We ran ωB97X-D3(BJ) on the gas-phase reaction TaBr5 + PH3 → Ta(PH2)Br4 + HBr and found that its first reactant's reacting Ta–Br bond length is 2.46 Å, its Mayer bond order of the reacting Ta-Br bond in the first reactant is 1.15, its atomic charge of Ta in the first reactant from Hirshfeld population analysis is 0.48 e, its internuclear distance of the reacting H–P bond in the second reactant is 1.42 Å and its Mayer bond order of the reacting H-P bond in the second reactant is 0.98.

When the reactant complex of the gas-phase protolysis Ta(CH3O)2Br3 + CH3OH → Ta(CH3O)3Br2 + HBr (singlet) is calculated with ωB97X-D3(BJ), the Ta–Br distance (bond broken in the reaction) is 2.56 Å, the Mayer bond order of the Ta–Br bond broken in the reaction is 0.87, the H–O distance (bond broken in the reaction) is 0.97 Å, the Mayer bond order of the H–O bond broken in the reaction is 0.91, the Ta-O bond distance (bond that forms during the reaction) is 2.29 Å and the tantalum-oxygen bond order from Mayer analysis for the bond that the reaction forms is 0.37.